When a (110)-oriented cubic TaMo₃ surface (space group #225) (11.2 Å film) is calculated with PBEsol, the electron work function is 4.61 eV.
We ran LDA on a (001)-oriented monoclinic TaV₂N surface (space group #12) (8.4 Å film) (remark: doubtful) and found that its electron work function is 3.84 eV.